non-crystalline In–Ga–Zn oxide with [In]:[Ga]:[Zn] = 2:1:1, O atom (bonded to 1 In, 1 Ga and 1 Zn; 2.80 Å from the defect) at an O vacancy (charge +2; the missing O was bonded to 4 In; nearest metals In at 2.1 Å, In at 2.5 Å, In at 2.6 Å, In at 2.7 Å and Zn at 3.6 Å) by r²SCAN (remark: such values missed their lab check; a learned potential made the glass) -> ¹⁷O quadrupole coupling C_Q (eQV_zz/h) 3.69 MHz, electric-field-gradient (EFG) asymmetry η 0.21
the gas-phase dissociative ionization e⁻ + V(O)Me2 → V(O)Me⁺ + CH3 + 2 e⁻ by r2SCAN-D4//ωB97X-D3(BJ) (remark: not checked against measurements) -> thermodynamic threshold (T = 0 K) 10.23 eV
SrTiO3 (perovskite, 8 f.u. cell, 2 Y in place of Sr, 2 Al in place of Ti), single SQS, zero stress, space group P1 by r2SCAN+rVV10 (remark: not checked against measurements) -> average Y bond length 2.476 Å, minimum Y bond distance d_min 2.377 Å, ECoN(Y) 8.6, maximum atomic displacement of Y relative to its ideal position 0.31 Å, average Sr bond length 2.666 Å, minimum Sr bond distance d_min 2.470 Å
elementary step B2* → 2B* on the Mo(110) surface by harmonic transition-state theory on RPBE//rev-vdW-DF2 (remark: the saddle has no imaginary mode on a rigid slab) -> log10(kf/s⁻¹) at 200 °C 8.2, log10(kf/s⁻¹) at 300 °C 9.1, log10(kf/s⁻¹) at 400 °C 9.7, 300 °C reverse rate constant per site at unit coverages, log10(k/s⁻¹) 10.9
pristine (110) facet of Ta, ordered monolayer of the phosphonic acid C6H7O3P (R-PO(OH)2 → RPO3H* + ½ H2, R = phenyl) by optB88-vdW on rev-vdW-DF2 geometries (remark: this kind of calculation missed its lab check; at one density or more, a proton has passed between the heads, so the equation gives their average form) -> SAM packing density with the lowest energy per adsorbate (3.72 vs 4.35 vs 5.21) 4.35 molecules/nm²
gaseous RuH(PF3)3, name: hydridotris(trifluorophosphine)ruthenium by ωB97X-D3(BJ) -> lowest Hirshfeld spin population on one trifluorophosphine ligand 0.04, highest Hirshfeld spin population on one trifluorophosphine ligand 0.13
aqueous-phase Si–Br bond cleavage by H2O in a SiH2(SiH3)–Br cluster representing silicon after halogen etching, associative mechanism, in pure water, 3 extra water molecules treated explicitly by r2SCAN-D4/SMD//B3LYP-D4 (remark: this method missed its lab check; the change with temperature is unreliable; rough, as its top isn't a saddle) -> log₁₀(k_TST/s⁻¹) per bond (pure H₂O, 80 °C) 8.2, log₁₀(k_TST/s⁻¹) per bond (pure H₂O, 160 °C) 7.8
wurtzite GaN (P63mc), manganese in an interstitial position (Mn_{i}) by HSE (remark: a lower state may be missing; less sure for a partly filled d or f shell; the host's gap may be too narrow; this method missed its lab check) -> transition level ε(2+/+) measured from the VBM 2.61 eV, transition level ε(2+/+) measured down from the CBM 0.61 eV